DFT results

At the GGA-PBEsol level, cubic LuCdSn [F-43m, #216] shows an incompressibility of 57 GPa.

At the MACE-MPA-0 (machine-learned potential) level, tetragonal NaNdBiI [P4/mmm, #123] shows an incompressibility of 35 GPa.